Computed values

r2SCAN meta-GGA gives NiGeS (Pmn21) a cell volume per atom of 15.2 Å3/atom. G0W0@r2SCAN gives hexagonal indium trichloride (InCl₃) (No. 193) (start: r²SCAN) a smallest direct energy gap from single-shot GW with r²SCAN orbitals and eigenvalues of 6.17 eV and a difference between the direct and fundamental band gaps (G0W0 from r2SCAN) of 0.08 eV. r2SCAN meta-GGA predicts that rhombohedral Pd₄ZnAl₃ (No. 146) has a volumetric mass density of 8.25 g/cm³, an energy above the lowest-energy combination of other phases of 33 meV per atom, a cohesive energy of the solid of 4.39 eV/atom and a N(EF) of 0.40 per eV per atom. r2SCAN, of the electrons alone, at long wavelengths gives Cu3PSe3S (Pmn21) a refraction index of 3.303 and a birefringence of 0.054. r2SCAN, averaged at 300 K gives tetragonal aluminium antimonate (AlSbO₄) (No. 109) an average hole effective mass of 1.48 m_e. HSE06 hybrid DFT predicts that tetragonal CuInGeS₄ (No. 82) has a computed min. direct gap of 2.32 eV. DFT (PBEsol) gives rhombohedral LaIrS₆ (No. 148) a cell volume per atom of 19.0 Å3/atom. r2SCAN meta-GGA predicts that monoclinic CdZnSi₂O₆ (No. 15) has a ΔHf of -2.41 eV/atom. r2SCAN+rVV10 predicts that monoclinic PdHf₂Se₆ (No. 12) has a volumetric mass density of 7.36 g/cm³, an energy above the lowest-energy combination of other phases of 150 meV per atom, a cohesive energy of the solid of 4.77 eV/atom and a N(EF) of 0.43 per eV per atom. HSE06+D3 predicts that monoclinic Zr₃Po₃Cl₁₄ (No. 3) has a cell volume per atom of 28.5 Å3/atom. r2SCAN meta-GGA predicts that RbReO2Cl4 (P1) has a cell volume per atom of 25.0 Å3/atom. r2SCAN meta-GGA gives cubic Na₃AgO (No. 221) a magnetic moment per atom of 0.00 μ_B/atom.